Simulation summary

Q: What does HSE06 on r²SCAN geometries give for substitutionally W-doped MgZnO2 (Pmc21, 6.25% of Zn sites, 1.3×10²¹ cm⁻³) (ordered alloy, periodic array of neutral dopants, at the undoped r2SCAN lattice, site symmetry 1, no spin-orbit coupling) (remark: not checked against measurements; another form is close in energy, and other methods may prefer it)?
A: The calculated mean energy of the third-lowest majority-spin W d level in the gap (above the valence band edge) is 2.74 eV, the calculated bottom of the third-lowest majority-spin W d level in the gap (above the valence band edge) is 2.73 eV, the calculated top of the third-lowest majority-spin W d level in the gap (above the valence band edge) is 2.74 eV, the filling of the third-lowest majority-spin W d level in the gap is 100 % and the share on W of the third-lowest majority-spin W d level in the gap is 69 %.